First-principles data

formula & functional & shortest center-to-ligand Y-Cl distance [Å] & d$_{max}$(Y-Cl), center to ligand [Å] & distance from the central Y to the ligand S atom [Å] & intrinsic atomic orbital partial charge on the central yttrium [e] & Bader charge of the central Y atom [e] \\
\hline
gaseous YCl3(SMe2) & PBE0-D3(BJ) & 2.455 & 2.467 & 2.784 & 1.14 & 2.11 \\